First-principles data

According to GGA-PBEsol, In₄CoFe₃ in P4/mmm, tetragonal (remark: doubtful) has a net magnetization of 0.69 μB per atom. At the HSE06+D3(BJ) level, TiHfBr₃Cl₃ in P31m, trigonal (m/n superlattice, m = 1, n = 1) shows a net magnetization of 0.00 μB per atom.